DFT results

Formula; System; Theory; Remark; Result
bare Ir(111) surface; ordered monolayer of the thiol C12H10S (R-SH → RS* + ½ H2, R = biphenyl-4-yl), 2-molecule cell, 3.93 molecules/nm²; optB88-vdW on rev-vdW-DF2 geometries; "not checked against measurements; a thicker slab probably binds a little more strongly"; reaction energy per molecule relative to the uncoated surface and gas-phase molecules (negative = favorable) -2.43 eV
uncoated NiAl(110) substrate; ordered monolayer of the alcohol C8H18O (R-OH → RO* + ½ H2, R = octyl), 2-molecule cell, 3.46 molecules/nm²; BEEF-vdW on rev-vdW-DF2 geometries; not checked against measurements; "reaction energy per molecule relative to the uncoated surface and gas-phase molecules (negative = favorable) -1.24 eV; Φ_bare 4.89 eV"